Calculated properties

| Crystal | Symmetry | Functional | Result |
|---|---|---|---|
| potassium hexachlorostannate | P2_1/c, No. 14 | HSE06 | calculated direct gap Eg^dir 4.24 eV; calculated band gap with SOC 4.24 eV |
| O6SnTi2 | P4_2/mnm, No. 136 | HSE06 | calculated direct gap Eg^dir 3.27 eV |
| InS3Si | P-31m, No. 162 | HSE06 | calculated direct gap Eg^dir 2.86 eV; calculated band gap with SOC 2.01 eV |
| Al3LaO6 | C2/c, No. 15 | HSE06 | calculated direct gap Eg^dir 5.79 eV; calculated band gap with SOC 5.72 eV |